Simulation summary

Formula	Space group	Case	Theory	Result
SrTiV₂O₈	P3̄m1	-	PBEsol	volume 14.4 Å³ per atom
K₃RbS₂	P4̄m2	external pressure of 0.5 GPa	PBEsol	volume 33.3 Å³ per atom
KCa₂InBr₆	R3	-	MACE-MPA-0 (machine-learned potential)	formation energy -1.87 eV per atom
Be₂SSe	I4̄2d	-	r2SCAN	lowest optical phonon at the zone centre (negative if imaginary) 166.2 cm⁻¹; mean lattice thermal conductivity at 300 K 56.53 W/(m K); lattice thermal conductivity across the c axis at 300 K 54.48 W/(m K); lattice thermal conductivity along the c axis at 300 K 60.64 W/(m K); mean lattice thermal conductivity at 300 K with a single isotope of each element 67.92 W/(m K)